Simulation summary

- adsorbed cyclo-CH2CH2CH2CH2CH2 on the (111) surface of rhodium: optB88-vdW//rev-vdW-DF2 (remark: the same calculation in rev-vdW-DF2 missed its lab check on binding energies) harmonic-oscillator adsorption free energy at 10 Pa, 200 °C 0.42 eV, harmonic-oscillator adsorption free energy at 10 Pa, 300 °C 0.66 eV, harmonic-oscillator adsorption free energy at 10 Pa, 400 °C 0.90 eV
- amorphous indium gallium zinc oxide with an atomic ratio of In:Ga:Zn = 3:1:2, O atom (neighbours Zn at 1.79 Å (which has 3 O), In at 2.06 Å (5 O), In at 2.06 Å (5 O); 3.19 Å from the defect) at an O vacancy (charge +2; the missing O was bonded to 2 In, 1 Ga and 1 Zn; nearest metals In at 2.1 Å, In at 2.3 Å, Ga at 2.4 Å, Zn at 2.9 Å and Ga at 3.3 Å): DFT (r2SCAN) (remark: not checked against measurements; a learned potential made the glass; includes a lasting rearrangement of the glass; without the cell's charged background, about 0.2 eV higher per unit of positive charge; with the core hole its sign may differ) O 1s binding energy shift in the initial-state approximation, relative to the O mean in the pristine film 0.07 eV, O 1s binding energy shift without final-state effects, relative to the same atom in the absence of the defect 0.74 eV
- hydroxylated monoclinic ZrO2 (-111) facet with 4.5 μ-OH groups per nm², C atom (in C9H17N2Zr; bonded to 3 H and N; one of 4 alike) of the adsorbed product of the step O-H* + ZrCp(NMe2)3 → O-Zr(C5H5)(NMe2)2* + HNMe2, θ = 0.75 nm⁻²: r2SCAN on r2SCAN+rVV10 geometries (remark: the product may have lower forms) ground-state q_Bader(C) 0.37 e, net Bader charge of the core-ionized carbon atom, core-hole charge included -0.76 e, Bader electrons gained by the adsorbate upon core-hole creation (overestimates the charge transfer) 0.16, initial-state C 1s CLS range over like atoms (max − min) 0.25 eV
- In-Zn-O in the amorphous phase (In:Zn at. ratio 2:1), In atom (neighbours O at 2.01, 2.11, 2.13 and 2.22 Å; nearest metal In at 3.15 Å; 2.02 Å from the defect) at an O vacancy (charge +1; the missing O was bonded to 2 In and 1 Zn; nearest metals Zn at 2.0 Å, In at 2.0 Å, In at 2.0 Å, In at 3.6 Å and Zn at 3.6 Å): LAK on r2SCAN geometries (remark: a learned potential made the glass; the structure isn't a minimum in HSE06; it may ionize in a larger cell; this form is never the stable one in HSE06) s contribution to the local spin moment in the PAW sphere 0.003 electrons, p component of the local spin magnetization in the PAW sphere 0.007 electrons, d-projected spin population within the atomic PAW sphere 0.007 electrons
- SiO(ads) on Al3Ta(110) with Al termination: detailed balance with unit sticking on optB88-vdW//rev-vdW-DF2 (remark: the same calculation in rev-vdW-DF2 missed its lab check on binding energies) log10(kd/s⁻¹) for desorption at 200 °C -5.7, log10(kd/s⁻¹) for desorption at 300 °C -1.8, log10(kd/s⁻¹) for desorption at 400 °C 0.8
- gaseous CuCl(OH2), name: aquachlorocopper: ωB97X-D3(BJ) zero-point energy correction 0.703 eV, lowest harmonic vibrational frequency 106 cm-1, highest vibrational frequency in the harmonic approximation 3916 cm-1
- the reaction Al(CH3CH(CH2)CH3)(acac)* → Al(CH3CH(CH2)CH3)* + acac* on Al-terminated θ-CuAl2(001), acac: acetylacetonate: RPBE//rev-vdW-DF2 (remark: DFT didn't follow the whole path) barrier height from the adsorbed reactant to the transition state 1.03 eV
- gas-phase dissociative electron attachment e⁻ + ZrCl4(PMe3) → ZrCl3(PMe3) + Cl⁻: r2SCAN-D4//ωB97X-D3(BJ) (remark: not checked against measurements) reaction threshold energy from thermochemistry at 0 K 1.12 eV
- normal Si-Si bond near the interface between SiO2 and Si0.75Ge0.25(001) strained to the Si lattice constant, 1.6 Å into the Si0.75Ge0.25 from interface 1, total charge 0, reaction: among the atoms of Si-Si + H2O, a step that breaks Si-Si and O-H and forms Si-O, Si-H and Si-O: DFT (r2SCAN) (remark: one path at one site in one model; not checked against measurements) initial-state energy, EIS, with the lone neutral site and H2O in the gas phase as the energy zero -0.28 eV, formation energy of the final state from the neutral site and gas-phase H2O -0.01 eV
- amorphous indium gallium zinc oxide with an atomic ratio of In:Ga:Zn = 1:4:1, In atom (bonded to 6 O; 2.70 Å from the defect) at interstitial H (charge -1; as a hydroxyl; nearest metals Ga at 2.6 Å, In at 2.7 Å, In at 2.8 Å, In at 2.9 Å and Zn at 2.9 Å): LAK on r2SCAN geometries (remark: such values missed their lab check, which had only other elements; a learned potential made the glass; metals trap two of the electrons, and in HSE06 such forms are almost never as stable as charge +1; includes a lasting rearrangement of the glass) ¹¹⁵In nuclear quadrupole coupling constant (C_Q) -173 MHz
- amorphous SiOCN network in which 11% of the atoms are hydrogen (simulation cell Si40O40N18C10H14), reaction Si-N + HF → Si-F + H-N of one molecule with one Si-N bond, cleavage of one typical 1.72 Å bond between the attacked Si (bonded to 2 O, 2 N) and N (bonded to 3 Si, at 118° and 118° to the cleaved bond): transition-state theory on r2SCAN+rVV10 (remark: not checked against measurements; the glass is a bond-switching model; other bonds change too; may be several orders of magnitude too high; the highest of 2 saddles; rough, as the saddle's unstable mode wasn't resolved; the attacked bond doesn't fully break; no tunnelling or back reaction) intrinsic rate constant at 25 °C with the molecule in place at the bond (log10 of the value in s⁻¹) -16.6, lg r at 25 °C (reaction frequency r per bond in s⁻¹, gas uptake equilibrated at 1 bar) -18.6
- alpha-Al2O3 (#167), H–H defect pair (H(i)–H(i)), charge +1, spin 1/2, about C1 symmetry, nucleus: H with 1 H at 1.14 Å, part of the defect and with the most spin: hybrid DFT (HSE06) (remark: this charge is never the stable one) A_iso(¹H) 1186 MHz, ¹H dipolar hyperfine coupling T (A∥ = a_iso + 2T) 9.80 MHz, net spin within the atom's Voronoi cell 0.479 electrons, atomic s spin population ρs (PAW sphere) 0.307 electrons, integrated p spin density inside the atomic PAW sphere 0.005 electrons
- oxygen vacancy (V_O) close to the interface between amorphous SiO2 and amorphous InGaZnO4, 5.9 Å into the amorphous SiO2 from interface 2, total charge 0, reaction: Si-Si + a free H atom → Si• + H-Si, or a bridge of H: DFT (r2SCAN) (remark: one path at one site in one model; not checked against measurements) energy of the transition state relative to the neutral site alone and a free H atom -0.07 eV
- otherwise adsorbate-free Si0.5Ge0.5(001) 2×1 surface, epitaxially strained to Si (−2.0%), reaction SiCl2* → SiCl* + Cl* (decomposition of an adsorbed fragment; the group's Cl moves to a surface Si atom that is two bonds from its site) bridging the two atoms of one dimer (Si and Si), 2.36 nm² surface cell: RPBE//r2SCAN+rVV10 (remark: not checked against measurements; one random arrangement of the alloy) ΔE_rxn 0.03 eV, reaction energy into the product at the optimal site identified -0.04 eV
- fourth transition state in the aqueous cleavage of the Si-O bond of SiF3-OSiH3 (a cluster model of SiO2) by HF, 3 further explicit waters, etchant at 1 mol/L, associative path; at this point: Si-O breaks and H transfer: ωB97M-V/SMD//B3LYP-D4 Si–O(leaving group) Wiberg bond index 0.04, IAO-derived charge of the silicon center 2.05 e, IAO charge on the leaving O -0.91 e
- hydroxylated monoclinic HfO2(-111), with 2.3 terminal OH and 2.3 bridging OH per nm², after replacing 4.6 OH per nm² by Cl, reaction OH(surface) + 1/2 Cl2(g) → Cl(surface) + 1/2 O2(g) + 1/2 H2(g), 1.31 nm² surface cell: RPBE//r2SCAN+rVV10 (remark: not checked against measurements) mean energy of reaction for building up this coverage from zero 1.30 eV
- single Si-on-Ni antisite defect 4.0 Å under the NiSi(111) surface with Ni/Si termination, lattice constants ordered b < a < c: BEEF-vdW on rescaled rev-vdW-DF2 geometries (remark: the same calculation in rev-vdW-DF2 missed its lab check on pure metals) substitution energy of Si for Ni relative to solid Si and ferromagnetic bulk Ni 2.28 eV
- Co on W's site beside a vacancy of Se in free-standing monolayer 2H-WSe2: hybrid DFT (HSE06) (remark: a charge is only barely stable) stable charge state at midgap Fermi level 0.00 e, upper limit of the stable charge-state range 1 e, minimum stable charge state -2 e
- bare Ru(0001) versus amorphous Si3N4 with 4.3 NH2 and 4.3 NH per nm², initial uptake of bis(ethylcyclopentadienyl)ruthenium after the inhibitor butanoic acid (100 Pa; a layer with a one-molecule gap in each cell wherever it stays), precursor at 10 Pa: transition-state theory on optB88-vdW//r2SCAN+rVV10 (no better than guessing on published processes) (remark: r2SCAN+rVV10 missed its lab check on sticking probabilities; first steps on ideal surfaces, not a film's selectivity; one patch of a glass that a learned potential made; the slab has a lower form; this approach missed its lab check on selectivity; uptake on Ru(0001) is rough; uptake on Si3N4 may be too high) base-10 logarithm of the uptake rate on Ru(0001) relative to Si3N4 at 150 °C 15.8
- gaseous Nb(NtBu), name: (tert-butylimido)niobium: ωB97M-V without VV10//ωB97X-D3(BJ) molecular dipole moment 2.29 D
- wurtzite AlN with Dy on 8.33% of the cation sites, stress-free, one quasi-random Al44Dy4N48 cell: HSE06 on r2SCAN+rVV10 geometries (remark: this method missed its lab check; 4f levels left out) calculated E_gap (counting any defect levels) 4.93 eV
- amorphous Ga-Zn oxide (Ga:Zn = 2:1), Zn atom (bonded to 5 O; 2.98 Å from the defect) at an O vacancy holding one H (charge +1; as H on metal; the missing O was bonded to 3 Ga; nearest metals Ga at 1.8 Å, Ga at 2.0 Å, Ga at 2.3 Å, Zn at 3.2 Å and Ga at 3.3 Å): DFT (r2SCAN) (remark: not checked against measurements; a learned potential made the glass; without the cell's charged background, about 0.2 eV higher per unit of positive charge; with the core hole its sign may differ) Zn 1s binding energy shift in the initial-state approximation, relative to the Zn mean in the pristine film -0.12 eV, Zn 1s binding energy shift without final-state effects, relative to the same atom in the absence of the defect 0.04 eV
- the fourth intermediate in the aqueous cleavage of the Si-N bond of Si(OSiH3)(NH2)2-NHSiH3 (a cluster model of silicon oxynitride) by HF with H3O⁺, 3 further explicit waters, etchant at 1 mol/L, its parts already together, associative path; at this point: adduct: ωB97M-V/SMD//B3LYP-D4 Si–N(leaving group) Wiberg bond index 0.63, IAO-derived charge of the silicon center 1.80 e, IAO charge on the leaving N -1.15 e, Wiberg bond order (WBO) of the new silicon–fluorine bond 0.50
- gaseous PCl2Br⁻, doublet, anion of: bromodichlorophosphine: ωB97X-D3(BJ) harmonic frequency ω_1 (of 6 modes, lowest first) 27 cm-1, harmonic frequency ω_2 (of 6 modes, lowest first) 112 cm-1, harmonic frequency ω_3 (of 6 modes, lowest first) 139 cm-1, harmonic frequency ω_4 (of 6 modes, lowest first) 204 cm-1, harmonic frequency ω_5 (of 6 modes, lowest first) 271 cm-1, harmonic frequency ω_6 (of 6 modes, lowest first) 507 cm-1